Formula & Symmetry & System & Theory & Density of states within about 0.2 eV of the Fermi level [states/eV per atom] \\
\hline
La2AgF8 & C2/m & (010) surface, 5.6 Å film & HSE & 0.346 \\